Calculations on Zn on the Nb site (ZnNb) in B-Nb2O5 with DD-RSH-CAM yield a distance from the Zn atom to its nearest neighbour, O (charge 0) of 1.97 Å, a displacement of the Zn atom from the lattice site (charge 0) of 0.50 Å, a distance from the Zn atom to its nearest neighbour, O (charge -3) of 1.97 Å and a displacement of the Zn atom from the lattice site (charge -3) of 0.08 Å.